Computed values

Q: What does ωB97X-D3(BJ) give for the gas-phase protolysis NiCp2 + HBr → NiCpBr + CpH?
A: The length of the newly formed Ni–Br bond in the first product is 2.23 Å, the BO_Mayer(Ni–Br) of the new bond in product 1 is 1.03, the charge on Ni in the first product from Hirshfeld population analysis is 0.23 e, the distance between the newly bonded H and C atoms in the second product is 1.11 Å and the Mayer bond order between the newly bonded H and C atoms in the second product is 0.92.